DFT results

Tetrakis(dimethylamido)hafnium adsorbed on a full inhibitor layer of phenylphosphonic acid (bound by PhPO3H2 + OH* → PC6H5O3* + H* + H2O; 3.3 per nm²) on amorphous HfO2 with 6.7 OH per nm² (1.19 nm² cell, gas at 10 Pa) was studied in transition-state theory on rev-vdW-DF2//r2SCAN+rVV10 (remark: not checked against measurements; one patch of a glass that a learned potential made; with estimated vibrations), where its log10 of the equilibrium fractional coverage by the intact molecule at 250 °C, ignoring reactions equals -8.1.
Within transition-state theory on rev-vdW-DF2//r2SCAN+rVV10, (cyclopentadienyl)tris(dimethylamido)hafnium adsorbed on a full inhibitor layer of benzenethiol (bound by PhSH → C6H5S* + ½ H2; 2.0 per nm²), less one molecule per cell, on bare W(110) surface (at a gas pressure of 10 Pa, in a 1.48 nm² simulation cell) (remark: not checked against measurements; with estimated vibrations) is found to have a log10 of the equilibrium fractional coverage by the intact molecule at 250 °C, ignoring reactions of -0.2.
Bis(acetylacetonato)dicarbonylruthenium adsorbed on clean (100) surface of TiN (at a gas pressure of 10 Pa, in a 1.78 nm² simulation cell) was studied in transition-state theory on r2SCAN+rVV10 (remark: not checked against measurements; the adsorbed molecule has a nearly broken bond), where its log10 of the equilibrium fractional coverage by the intact molecule at 250 °C, ignoring reactions equals 0.0.
Si(NCO)4 adsorbed on a full inhibitor layer of butanethiol (bound by BuSH → C4H9S* + ½ H2; 6.1 per nm²) on bare Cu(111) (1.48 nm² cell, gas at 10 Pa) was studied in transition-state theory on rev-vdW-DF2//r2SCAN+rVV10 (remark: not checked against measurements; with estimated vibrations), where its log10 of the equilibrium fractional coverage by the intact molecule at 250 °C, ignoring reactions equals -11.2.